r2SCAN meta-GGA gives SrCaAu4Zn2 (R-3m) an imaginary part of the interband dielectric function at 0.5 eV of 38, an imaginary part of the interband dielectric function at 0.75 eV of 40, an imaginary part of the interband dielectric function at 1 eV of 23, an imaginary part of the interband dielectric function at 1.25 eV of 15, an imaginary part of the interband dielectric function at 1.5 eV of 16 and an imaginary part of the interband dielectric function at 2 eV of 8.4.
r2SCAN meta-GGA predicts that SrMgIr2Ga2 (P-3m1) has an imaginary part of the interband dielectric function at 0.5 eV of 24, an imaginary part of the interband dielectric function at 0.75 eV of 35, an imaginary part of the interband dielectric function at 1 eV of 27, an imaginary part of the interband dielectric function at 1.25 eV of 22, an imaginary part of the interband dielectric function at 1.5 eV of 26 and an imaginary part of the interband dielectric function at 2 eV of 14.
r2SCAN meta-GGA predicts that V4CoIr5 (P4/mmm) has an imaginary part of the interband dielectric function at 3 eV of 27 and an imaginary part of the interband dielectric function at 5 eV of 10.
r2SCAN meta-GGA gives LiMg2Ga (Fm-3m) an imaginary part of the interband dielectric function at 0.5 eV of 20, an imaginary part of the interband dielectric function at 0.75 eV of 3.0, an imaginary part of the interband dielectric function at 1 eV of 0.75, an imaginary part of the interband dielectric function at 1.25 eV of 12, an imaginary part of the interband dielectric function at 1.5 eV of 51 and an imaginary part of the interband dielectric function at 2 eV of 66.
r2SCAN meta-GGA gives TaCuZnGa (Pmmm) an imaginary part of the interband dielectric function at 0.5 eV of 21, an imaginary part of the interband dielectric function at 0.75 eV of 21, an imaginary part of the interband dielectric function at 1 eV of 20, an imaginary part of the interband dielectric function at 1.25 eV of 16, an imaginary part of the interband dielectric function at 1.5 eV of 14 and an imaginary part of the interband dielectric function at 2 eV of 12.
r2SCAN meta-GGA gives Ba2CaGa3Sn4 (P-4m2) an imaginary part of the interband dielectric function at 0.5 eV of 51, an imaginary part of the interband dielectric function at 0.75 eV of 36, an imaginary part of the interband dielectric function at 1 eV of 23, an imaginary part of the interband dielectric function at 1.25 eV of 21, an imaginary part of the interband dielectric function at 1.5 eV of 24 and an imaginary part of the interband dielectric function at 2 eV of 20.
r2SCAN meta-GGA predicts that Zr3Zn2Al (Cmmm) has an imaginary part of the interband dielectric function at 0.5 eV of 29, an imaginary part of the interband dielectric function at 0.75 eV of 25, an imaginary part of the interband dielectric function at 1 eV of 25, an imaginary part of the interband dielectric function at 1.25 eV of 29, an imaginary part of the interband dielectric function at 1.5 eV of 29 and an imaginary part of the interband dielectric function at 2 eV of 26.
r2SCAN meta-GGA gives MgZr3PdPt2In2 (Amm2) an imaginary part of the interband dielectric function at 0.5 eV of 30, an imaginary part of the interband dielectric function at 0.75 eV of 27, an imaginary part of the interband dielectric function at 1 eV of 26, an imaginary part of the interband dielectric function at 1.25 eV of 27, an imaginary part of the interband dielectric function at 1.5 eV of 30 and an imaginary part of the interband dielectric function at 2 eV of 27.
r2SCAN meta-GGA gives Ru5Rh3 (Pmm2) an imaginary part of the interband dielectric function at 0.5 eV of 164, an imaginary part of the interband dielectric function at 0.75 eV of 98, an imaginary part of the interband dielectric function at 1 eV of 69, an imaginary part of the interband dielectric function at 1.25 eV of 56, an imaginary part of the interband dielectric function at 1.5 eV of 50 and an imaginary part of the interband dielectric function at 2 eV of 49.
r2SCAN meta-GGA gives Ba4Ir3O10 (Cmce) an imaginary part of the interband dielectric function at 0.5 eV of 6.6, an imaginary part of the interband dielectric function at 0.75 eV of 5.7, an imaginary part of the interband dielectric function at 1 eV of 12, an imaginary part of the interband dielectric function at 1.25 eV of 11, an imaginary part of the interband dielectric function at 1.5 eV of 4.3 and an imaginary part of the interband dielectric function at 2 eV of 0.36.
r2SCAN meta-GGA gives Eu5V3O7S6 (Pmmn) an imaginary part of the interband dielectric function at 0.5 eV of 8.7, an imaginary part of the interband dielectric function at 0.75 eV of 4.2, an imaginary part of the interband dielectric function at 1 eV of 1.8, an imaginary part of the interband dielectric function at 1.25 eV of 1.8, an imaginary part of the interband dielectric function at 1.5 eV of 2.1 and an imaginary part of the interband dielectric function at 2 eV of 3.2.
r2SCAN meta-GGA predicts that Hf2RuPt (Cmcm) has an imaginary part of the interband dielectric function at 0.5 eV of 47, an imaginary part of the interband dielectric function at 0.75 eV of 28, an imaginary part of the interband dielectric function at 1 eV of 21, an imaginary part of the interband dielectric function at 1.25 eV of 25, an imaginary part of the interband dielectric function at 1.5 eV of 25 and an imaginary part of the interband dielectric function at 2 eV of 25.